1. MgY2InO (P4/mmm, No. 123): HSE (remark: doubtful: the cell and its end members may not have kept one structure) energy of mixing from MgY3O and MgIn3O in the Pm-3m structure -240.2 meV/atom